TM gives a (001) film of MgZrSn (about 8 Å thick (on the ordered crystal's own axes)) a N(E) within ~0.2 eV of E$_{F}$ of 0.782 states/eV per atom.
r²SCAN predicts that NbW$_{4}$ [C2/m] has a N(E) within ~0.2 eV of E$_{F}$ of 0.371 states/eV per atom.
r²SCAN+SOC gives the (100) surface plane of Pt$_{4}$CuSn [C2/m] (8.8 Å film) a N(E) within ~0.2 eV of E$_{F}$ of 0.650 states/eV per atom.
r²SCAN predicts that a (110) film of HfPtNiIn (about 9 Å thick, with Ga for the outermost In) has a N(E) within ~0.2 eV of E$_{F}$ of 0.635 states/eV per atom.
r²SCAN predicts that the (001) surface of TiMoSi4 [C2/m] (14.1 Å film) has a N(E) within ~0.2 eV of E$_{F}$ of 0.498 states/eV per atom.
LDA gives the (111) surface of Cu3Ge [Pm-3m] (14.8 Å film) a N(E) within ~0.2 eV of E$_{F}$ of 0.317 states/eV per atom.
PBEsol gives BaPdIn [C2/m] a N(E) within ~0.2 eV of E$_{F}$ of 0.652 states/eV per atom.
r²SCAN+SOC gives AuAg2In [I4/mmm] a N(E) within ~0.2 eV of E$_{F}$ of 0.290 states/eV per atom and a mean magnitude of the group velocity on the Fermi surface of 11.58 10⁵ m/s.
HSE06 gives the (110) surface plane of Rh$_{2}$AgSi [P4/mmm] (6.1 Å film) a N(E) within ~0.2 eV of E$_{F}$ of 0.550 states/eV per atom.
mBEEF predicts that the (10-10) surface plane of HfV$_{2}$B$_{6}$ [P6/mmm] (18.2 Å film) has a N(E) within ~0.2 eV of E$_{F}$ of 0.377 states/eV per atom.
LDA gives the (100) surface plane of WMoCr [P4/nmm] (6.1 Å film) a N(E) within ~0.2 eV of E$_{F}$ of 1.250 states/eV per atom.
PBEsol gives HfAuIn [I4/mmm] a N(E) within ~0.2 eV of E$_{F}$ of 0.293 states/eV per atom, a G$_{VRH}$ of 37.48 GPa, a Young's modulus (Voigt–Reuss–Hill average) of 100.2 GPa, an elastic stiffness constant C$_{11}$ of 139.2 GPa, an elastic stiffness constant C$_{12}$ of 72.05 GPa and an elastic stiffness constant C$_{13}$ of 85.05 GPa.
r²SCAN+SOC gives the (100) surface of Pt2Al [Pnma] (5.4 Å film) a N(E) within ~0.2 eV of E$_{F}$ of 0.587 states/eV per atom.
HSE06 predicts that Sr2IrO3 [Immm] has a N(E) within ~0.2 eV of E$_{F}$ of 0.223 states/eV per atom.
vdW-DF2 predicts that the (110) surface of Sc4PS4 [I4/m] (17.3 Å film) has a N(E) within ~0.2 eV of E$_{F}$ of 0.350 states/eV per atom.
HSEsol gives the (111) surface plane of Ca$_{6}$Mg$_{2}$N [Fm-3m] (11.8 Å film) a N(E) within ~0.2 eV of E$_{F}$ of 0.747 states/eV per atom.